LiV5Cl12 in C2/m, No. 12 by DFT (r2SCAN) → paramagnetic Curie–Weiss temperature -147 K
Ba2Lu2O5 in P4/mmm, No. 123, valence-band holes by HSE06 + SOC → thermopower at 600 K for a doping level of 1e+18 cm⁻³ 783 μV K⁻¹, thermopower at 600 K for a doping level of 1e+19 cm⁻³ 585 μV K⁻¹, thermopower at 600 K for a doping level of 1e+20 cm⁻³ 391 μV K⁻¹, thermopower at 600 K for a doping level of 1e+21 cm⁻³ 223 μV K⁻¹
Ba3Pt7Au2 in R-3m, No. 166, Au-197 Moessbauer spectrometry by DFT (r2SCAN) → quadrupole splitting (QS) at the Au site -2.99 mm/s, electric field gradient Vzz at Au -28.2 ×10²¹ V/m², asymmetry parameter η of the Au EFG tensor 0.00
V3Mn2Al2 in R-3m by DFT (r2SCAN) → energy above the convex hull 11 meV per atom
FeMo2O8(O2) in P-1, No. 2 by r2SCAN+rVV10 → c-axis hole mass mh,c 4.6 m_e, hole effective mass at 23° from the normal to the ac plane 32 m_e
trigonal SiO2(01-11) with a Li2Se(110) overlayer by r2SCAN+rVV10 → W_sep 0.85 J m⁻², dipole-induced potential shift at the interface -0.12 eV
LaCeCu2O2S2 in P4mm, No. 99 by DFT (r2SCAN) → net magnetic moment μ 0.12 μB/atom
RbIr(PO4)2 in R-3, 193Ir Mössbauer spectrum by DFT (r2SCAN) → quadrupole splitting (QS) at the Ir site 2.17 mm/s, electric field gradient Vzz at Ir 14.1 ×10²¹ V/m², asymmetry parameter η of the Ir EFG tensor 0.02